First-principles data

SrN3Cl (P21/m) by r2SCAN => ΔEf -1.03 eV atom⁻¹
(031) cementite-type Pd3P surface by r2SCAN => work function Φ 4.90 eV
Al15Ir24TiLa8 (Cmm2) by r2SCAN => ΔEf -0.92 eV atom⁻¹
Ga2MgSiN4 (Pmn21), face: (1 0 1) by a learned potential, on slabs that it relaxed and DFT didn't => Wulff-averaged surface energy from slabs optimized by a machine learning interatomic potential without DFT relaxation 2.34 J/m2, surface area share of the dominant form in the equilibrium morphology (slabs relaxed by ML potential, not DFT) 39 %, flatness of the Wulff construction from slabs optimized with a machine-learned interatomic potential and not with DFT 1.04, Wulff shape elongation (MLIP-relaxed slabs, no DFT relaxation) 1.43, sphericity of the equilibrium crystal shape from slabs relaxed with a machine-learning potential rather than DFT 0.91, Wulff area fraction of {101} from slabs relaxed with a machine-learned potential and not with DFT 20 %
Zr3N (R-3c), compare: mixture by RPBE => volume calculated with the RPBE functional 18.59 Å^3/atom, RPBE formation energy -0.833 eV atom⁻¹
GaCsS2-mC16, gap: HSE06, wavelength: 589, thickness: 500 by r²SCAN with independent particles and HSE06's gap, at 589 nm => index of refraction at λ = 589 nm (if hν is below the direct bandgap) 2.01, birefringence at 589 nm (if below the direct band gap) 0.121
TlLiTe2 (I-42d) by r²SCAN+rVV10 => ΔEf -0.52 eV atom⁻¹
RbPbBr3 (Pnma) by r²SCAN+rVV10 => density 5.11 g/cm³, signed distance to the hull of all other phases (positive above) 2 meV atom⁻¹, cohesive energy 3.13 eV atom⁻¹
SrBiVO5 (P-1) by PBEsol => shear modulus of elasticity 25 GPa, Young's modulus 61 GPa
Nb15TaMg32O72 (P3) by r2SCAN => calculated Eg 4.18 eV
BiInO4 (P2/c) by HSE06 => calculated Eg 1.18 eV
MgTa2N3 (Immm) by r2SCAN => magnetization M 0.00 μB per atom